Computed values

Q: What does HSE give for pyrochlore Lu2Zr2O7 in Fd-3m?
A: The formation energy is -3.56 eV/atom.

Q: What does HSE give for trigonal SrGe4O9 in P321?
A: The formation energy is -1.96 eV/atom.